Simulation summary

1. amorphous form of InGaZnO₄, O atom (bonded to 1 In, 1 Ga and 2 Zn; to 2 In and 1 Ga without the defect; 3.56 Å from the defect) at an O vacancy holding one H (charge -1; as H on metal; the missing O was bonded to 1 In and 3 Zn; nearest metals Zn at 1.7 Å, Zn at 1.9 Å, Zn at 2.6 Å, In at 3.1 Å and Ga at 3.3 Å): r²SCAN (remark: such values missed their lab check; a learned potential made the glass; metals trap two of the electrons, and in HSE06 such forms are almost never as stable as charge +1) ¹⁷O quadrupole coupling C_Q (eQV_zz/h) -2.64 MHz, EFG asymmetry parameter η 0.86